Calculated properties

compound, symmetry, method, average volume per atom [Å^3/atom]
Fe2Co2Ni, I4mm, EAM (force field), 11
chalcopyrite ZnGeSb2, -, DFT (LDA), 28
MoNi2, P6/mmm, DFT (r2SCAN), 12
RbAgH2Br4, I222, DFT (PBEsol), 27
CrB-type YGe, -, PBEsol+D3(BJ), 21
TaPtGe, P21/m, hybrid DFT (HSE06), 16
Ba2In, Pnma, DFT (PBEsol), 41
SrYO2I, I4mm, DFT (r2SCAN), 23
YCuAl, P-62m, DFT (r2SCAN), 19
TiMnCoGe, F-43m, SOGGA, 12
Y2Pd6B, R-3m, DFT (LDA), 15
Ba2VS4, P21/m, PET-OMat-S (machine-learned potential), 28